Cd3Hg3SeTe5 (Cm, No. 8), S substituting for Te (S(Te)) (site 4 of 5), S doping level: 10%
functional: r2SCANh
calculated widest DOS gap near the Fermi level E_F: 0.505 eV
calculated energy of the lowest unoccupied state relative to the highest occupied state: 0.505 eV

Ti3GeO8 (P-4m2, No. 115), neutral O interstitial (O(i)), 48-atom host supercell
functional: HLE16
calculated widest DOS gap near the Fermi level E_F: 2.058 eV
calculated energy of the lowest unoccupied state relative to the highest occupied state: 2.058 eV

SnSi15 (Pmm2, No. 25)
functional: GW (G0W0 from HSE06)
calculated widest DOS gap near the Fermi level E_F: 0.856 eV
calculated energy of the lowest unoccupied state relative to the highest occupied state: 0.856 eV

M-type gadolinium orthotantalate (C2/c, No. 15)
functional: DD-r2SCANH
calculated widest DOS gap near the Fermi level E_F: 6.324 eV
calculated energy of the lowest unoccupied state relative to the highest occupied state: 6.324 eV
maximum local spin moment: 6.954 μ_B

Cd3Zn5Te8 (Cm), Sb substituting for Te (site 6 of 8), 1 in 24
functional: SOGGA
remark: doubtful: the moment doesn't fit the electron count, so bands are partly filled on this k-mesh
calculated widest DOS gap near the Fermi level E_F: 0.327 eV
calculated energy of the lowest unoccupied state relative to the highest occupied state: 0.000 eV

orthorhombic calcium zirconium trioxide, Ta substituting for Ca (Ta(Ca)), 1 out of 8
functional: HISS
calculated widest DOS gap near the Fermi level E_F: 4.175 eV
calculated energy of the lowest unoccupied state relative to the highest occupied state: 2.108 eV
total spin moment per cell: 1 μ_B
maximum local spin moment: 0.490 μ_B

Ca4Sb2S (I-42d, No. 122), neutral Ca interstitial (Ca(i)), 28-atom host supercell
functional: DFT-HSE06
remark: doubtful: the moment doesn't fit the electron count, so bands are partly filled on this k-mesh
calculated widest DOS gap near the Fermi level E_F: 1.264 eV
calculated energy of the lowest unoccupied state relative to the highest occupied state: 0.000 eV
total spin moment per cell: 1 μ_B
maximum local spin moment: 0.114 μ_B

TlCdCl3 (Imma)
functional: r2SCAN0
calculated widest DOS gap near the Fermi level E_F: 4.630 eV
calculated energy of the lowest unoccupied state relative to the highest occupied state: 4.630 eV